Crystal & System & Functional & Remark & Result \\
\hline
pristine Cu(111) & C atom (bonded to 3 H and C; one of 4 alike) of intact adsorbed (di-sec-butylamino)silane, adsorbed at an areal density of 1.14/nm² & PBEsol ΔSCF on r2SCAN+rVV10 geometries & its lab check passed, but had no case like this; the hole is probably overscreened in this small cell & BE(C 1s) relative to the Fermi edge with single-line experimental calibration 284.99 eV \\
hydroxylated α-Al2O3(0001), with 15.3 bridging OH per nm² & C atom (in a molecule with no bond to the surface; bonded to 2 C and S) of intact adsorbed PhSH, coverage 0.73 per nm² & HSE06 ΔSCF on r2SCAN+rVV10 geometries & its lab check passed, but had no case like this & C 1s core-level binding energy (CLBE, from the surface's pre-adsorption vacuum level, aligned to one measured peak) 290.11 eV \\